Calculated properties

| Compound | Space group | Method | Remark | E_f [eV per atom] |
|---|---|---|---|---|
| V2GaC | R3m | DFT-LDA | doubtful: it includes the strain energy of another functional's geometry | -0.6 |